| crystal | space group | case | method | cell volume per atom [Å³/atom] |
|---|---|---|---|---|
| ordered Sc0.8In0.2N | R-3m | biaxial ε∥ = +0.8%, (0001) plane | DFT (PBEsol) | 11.6 |
| TiZrSiGe | Pmm2 | +3% uniaxial deformation along [100] | PET-OMat-S (machine-learned potential) | 17.4 |
| Mg3ZnO4 | C2/m | +0.5% biaxial strain in the (001) plane | PET-OMat-S (machine-learned potential) | 9.8 |
| PbSb2Te4 | R-3m | - | rev-vdW-DF2 | 33.2 |